Computed values

GGA-PBEsol gives the band of the symmetric C-H stretch of CH2 bonded to C and Si (one mode per cell) at the reacting site after the step O-H* + Si(nPr)Cl3 → O-Si(nPr)Cl2* + HCl on Q³ α-cristobalite SiO₂(101) surface (4.9 SiOH nm⁻²) (cell area 1.6 nm²) (remark: the product may have lower forms) a mean length of the stretching bonds of 1.108 Å.
GGA-PBEsol predicts that the band of the symmetric Ge-H stretch of GeH3 bonded to Ge (2 modes per cell) at the reacting site after the step Ge2H6(g) → GeH3* + GeH3* (at the two atoms of one dimer (bare Ge and bare Ge)) on Si(001)-2×1 with adsorbed H on all spectator sites (cell area 2.4 nm²) (remark: the product may have lower forms) has a mean length of the stretching bonds of 1.536 Å.